DFT results

optB88-vdW//rev-vdW-DF2 run on reaction Ru(CH2CHCHCH2)(PhEt)* → Ru(cyclo[C(CH2CH2)CHCHCHCHCH])(CH2CHCHCH2)* + H* on Ru(10-15) precovered with 5.9 O per nm², 1.69 nm² cell, PhEt: ethylbenzene (remark: the same calculation in rev-vdW-DF2 missed its lab check on clean surfaces' barriers; the layer rearranges into a higher form than its reference, and a lower one may exist; the search may have missed a lower arrangement of the layer; it binds differently on the clean surface) finished: energy of the transition state less that on the clean surface, both relative to the gas = 1.21 eV
RPBE//rev-vdW-DF2 run on reaction MoO2(acac)2* → MoO2(CH3C(O)CHC(CH2)O)(acac)* + H* on Mo(321) precovered with 16.2 B per nm², 1.67 nm² cell, acac: acetylacetonate (remark: the clean surface was searched harder than the layer; it binds differently on the clean surface) finished: energy of the transition state less that on the clean surface, both relative to the gas = 2.88 eV
rev-vdW-DF2 run on dissociation of adsorbed MoI4 into MoI3* and I* on Si-terminated Mo3Si(110) bearing 3.7 N(CH3)2 per nm², 1.35 nm² cell (remark: this method missed its lab check on clean surfaces' barriers; the barrier may be too high, as the path starts above the reactants' lowest state; the layer rearranges into a higher form than its reference, and a lower one may exist; the search may have missed a lower arrangement of the layer) finished: energy of the transition state less that on the clean surface, both relative to the gas = 3.16 eV
r2SCAN+rVV10//rev-vdW-DF2 run on reaction H2* → 2 H* on Al/Co-terminated CoAl(110) precovered with 14.3 Al per nm², 0.91 nm² cell (remark: the same calculation in rev-vdW-DF2 missed its lab check on clean surfaces' barriers; the slab's lower magnetic state isn't used; the clean surface's value is doubtful; it binds differently on the clean surface) finished: energy of the transition state less that on the clean surface, both relative to the gas = 0.61 eV
RPBE//rev-vdW-DF2 run on SiCl4(ad) → SiCl3(ad) + Cl(ad) on Co/Si-terminated CoSi(100) precovered with CH2CHCH2 at 3.4 × 10¹⁴ cm⁻², 1.17 nm² cell (remark: the layer rearranges into a higher form than its reference, and a lower one may exist; it binds differently on the clean surface) finished: energy of the transition state less that on the clean surface, both relative to the gas = 1.24 eV
optB88-vdW//rev-vdW-DF2 run on reaction Rh(acac)(cod)* → Rh(CH3C(O)CHC(CH2)O)(cod)* + H* on Rh(111) precovered with 10.2 Si per nm², 1.57 nm² cell, acac: acetylacetonate, cod: 1,5-cyclooctadiene (remark: the same calculation in rev-vdW-DF2 missed its lab check on clean surfaces' barriers; it binds differently on the clean surface) finished: energy of the transition state less that on the clean surface, both relative to the gas = -0.33 eV
RPBE//rev-vdW-DF2 run on reaction Ni(tmeda)Cl2* + Si* → Ni(tmeda)Cl* + SiCl* on Ni/Si-terminated NiSi(111) precovered with 2.6 Si per nm², 1.54 nm² cell, tmeda: tetramethylethylenediamine (remark: the clean surface's cell may differ in width; the clean surface's value is doubtful; further bonds break past the saddle; it binds differently on the clean surface) finished: energy of the transition state less that on the clean surface, both relative to the gas = 0.26 eV
optB88-vdW//rev-vdW-DF2 run on the reaction CO2* → CO* + O* on Si-terminated tetragonal MoSi2(112) precovered with 7.3 O per nm², 1.24 nm² cell (remark: the same calculation in rev-vdW-DF2 missed its lab check on clean surfaces' barriers; the layer has a lower arrangement that the search missed; the surface itself rearranges; counts from the reactant's rearranged layer; the top may be too high, as its layer is in a higher form than the reactant's; may include a further rebuilding of the surface; only an estimate, as no saddle converged) finished: energy of the transition state less that on the clean surface, both relative to the gas = 0.23 eV
r2SCAN+rVV10//rev-vdW-DF2 run on reaction RhCl(CO)2* → RhCl(CO)* + CO* on Si-terminated MnP-type RhSi(011) (axes b < a < c) precovered with 7.6 Cl per nm², 1.58 nm² cell (remark: the same calculation in rev-vdW-DF2 missed its lab check on clean surfaces' barriers; the layer rearranges into a higher form than its reference, and a lower one may exist) finished: energy of the transition state less that on the clean surface, both relative to the gas = 1.60 eV
RPBE//rev-vdW-DF2 run on reaction PtF6* → PtF5* + F* on Si-terminated PtSi(011) (axes b < a < c) precovered with 5.1 F per nm², 1.58 nm² cell (remark: the barrier may be too high, as the path starts above the reactants' lowest state; the surface itself rearranges; the layer rearranges into a higher form than its reference, and a lower one may exist; a lower path, on which other bonds change too, may exist; further bonds break past the saddle) finished: energy of the transition state less that on the clean surface, both relative to the gas = 3.23 eV
RPBE//rev-vdW-DF2 run on the reaction TiCl4* → TiCl3* + Cl* on Al-terminated γ-TiAl(110) precovered with 8.8 Cl per nm², 1.37 nm² cell (remark: the layer has a lower arrangement that the search missed; the surface itself rearranges; the layer rearranges into a higher form than its reference, and a lower one may exist; the search may have missed a lower arrangement of the layer; may include a further rebuilding of the surface; the layer is metastable; only an estimate, as no saddle converged; it binds differently on the clean surface) finished: energy of the transition state less that on the clean surface, both relative to the gas = 5.56 eV
r2SCAN+rVV10//rev-vdW-DF2 run on reaction AlH3(N(CH3)3)* → AlH2(N(CH3)3)* + H* on Al/Ir-terminated IrAl(110) precovered with 15.6 Ir per nm², 1.02 nm² cell (remark: the same calculation in rev-vdW-DF2 missed its lab check on clean surfaces' barriers; the clean surface's value is doubtful) finished: energy of the transition state less that on the clean surface, both relative to the gas = -0.46 eV
rev-vdW-DF2 run on the reaction Co(EtCp)2* → Co(EtCp)* + (EtCp)* on Si-terminated CoSi2(111) precovered with 2.7 N(CH3)2 per nm², 1.49 nm² cell (remark: this method missed its lab check on clean surfaces' barriers; the clean surface's value is doubtful) finished: energy of the transition state less that on the clean surface, both relative to the gas = 0.85 eV
RPBE//rev-vdW-DF2 run on surface reaction IrF6* → IrF5* + F* over IrSi(011), Si-terminated, axes b < a < c, with a preadsorbed Si density of 7.6 per nm², 1.57 nm² cell (remark: the surface itself rearranges; the clean surface's value is doubtful; further bonds break past the saddle; it binds differently on the clean surface) finished: energy of the transition state less that on the clean surface, both relative to the gas = -1.44 eV
rev-vdW-DF2 run on the reaction AlI3* → AlI2* + I* on Al-terminated Al3Ti(110) precovered with 10.0 Cl per nm², 1.4 nm² cell (remark: this method missed its lab check on clean surfaces' barriers; the layer has a lower arrangement that the search missed; the surface itself rearranges; may include a further rebuilding of the surface; it binds differently on the clean surface) finished: energy of the transition state less that on the clean surface, both relative to the gas = 2.91 eV
optB88-vdW//rev-vdW-DF2 run on the reaction Al(dmap)(CH3)2* → Al(CH3)2* + dmap* on Al/Ni-terminated NiAl(110) precovered with 2.4 dmap per nm², 1.64 nm² cell, dmap: 1-dimethylamino-2-propoxide (remark: the same calculation in rev-vdW-DF2 missed its lab check on clean surfaces' barriers; the layer has a lower arrangement that the search missed; the layer rearranges into a higher form than its reference, and a lower one may exist; it binds differently on the clean surface) finished: energy of the transition state less that on the clean surface, both relative to the gas = 1.25 eV